crystal & space group & system & method & result \\
\hline
orthorhombic hafnium titanium silicide (HfTi₂Si₆) & C222 & - & r²SCAN & resistivity at 300 K 15 μΩ cm \\
tetragonal potassium thallium vanadium selenide (K₂TlVSe₄) & I4̄2m & uniaxially strained by +2% along [001], zero transverse strain & HSE06 & lowest optical phonon at the zone centre (negative if imaginary) 37.17 cm⁻¹ \\